Computed values

DFT-HSE06 run on HgHf2Ti in P4/mmm, on the lattice of MgHf2Ti finished: Fermi-surface average of vF = 2.117 10⁵ m/s